First-principles data

Within DD-PBE0 on HSE06 geometries, a Sc–Y defect pair (Sc<sub>Zr</sub>–Y<sub>Zr</sub>) in baddeleyite (zirconia) (charge -1, spin 1/2, about C1 symmetry, nucleus: Sc with 7 O at 2.08 to 2.28 Å, part of the defect, 2.15 Å from the atom with the most spin) (remark: transition-metal guests' couplings missed their lab check; this charge is never the stable one) is found to have an isotropic component of the ⁴⁵Sc hyperfine interaction of -12.8 MHz and an axial ⁴⁵Sc HFC parameter b (A<sub>∥</sub> = A<sub>iso</sub> + 2b) of 0.34 MHz.